DFT results

Σ51 (772)[1-10] symmetric tilt grain boundary in bcc Ta / DFT-r2SCAN (remark: may depend on the cell's size) / shortest Ta-Ta distance: 2.62 Å